Calculated properties

CrMgN2 in P6_3/mmc, No. 194 / r2SCAN meta-GGA / hole effective mass in the ab plane: 0.99 m_0 / c-axis hole effective mass: 3.3 m_0
C2H20CdN6O12S2 in P-1, No. 2 / r2SCAN+rVV10 / hole effective mass m_h* at 20° from the (100) normal: 2.7 m_0 / m_h* (18° from b): 12 m_0
CsNaTl2Br8 in I-4 / r2SCAN+rVV10 / hole effective mass in the ab plane: 3.0 m_0 / c-axis hole effective mass: 36 m_0
Ba2Sr(AsO4)2 in R-3m / r2SCAN meta-GGA / hole effective mass in the ab plane: 5.9 m_0 / c-axis hole effective mass: 2.1 m_0
O5PSb in C2/c, No. 15 / r2SCAN meta-GGA / valence-band hole effective mass at an angle of 31° to c: 3.3 m_0 / hole effective mass m_h* at 31° from the (100) normal: 4.0 m_0 / hole mass along the b-axis: 12 m_0
Ga2NiO6V in C2/c, No. 15 / r2SCAN+U / effective mass of holes in a direction inclined at 26° to [10−1]: 32 m_0
Ce2K2S5 in Cmce, No. 64 / r2SCAN+rVV10 / hole mass along the b-axis: 1.0 m_0 / c-axis hole effective mass: 1.1 m_0
FK2ORb in P2_1/m, No. 11 / r2SCAN meta-GGA / hole mass along the b-axis: 3.0 m_0 / m_h* along [101]: 23 m_0
Cs3KS6Th2 in C2/m, No. 12 / r2SCAN+rVV10 / hole mass along the b-axis: 1.0 m_0 / c-axis hole effective mass: 2.8 m_0
CsCuF6Rh in Imma, No. 74 / r2SCAN meta-GGA / c-axis hole effective mass: 4.3 m_0 / hole eff. mass (a direction): 6.2 m_0 / hole mass along the b-axis: 6.5 m_0
BaSmAgS3 in Cmcm / r2SCAN+rVV10 / hole eff. mass (a direction): 0.54 m_0 / c-axis hole effective mass: 1.1 m_0 / hole mass along the b-axis: 1.3 m_0
K2Co(HPO3)2·2H2O in C2/m, No. 12 / r2SCAN+U / hole mass along the b-axis: 1.5 m_0